Calculations on GaZn3Mg2(10-10) (P6_3/mmc) with r²SCAN yield an E_surf of 0.8 J/m².

Calculations on the (110) surface of Pd3CuIn4 (Im-3m) with r²SCAN yield an E_surf of 0.8 J/m².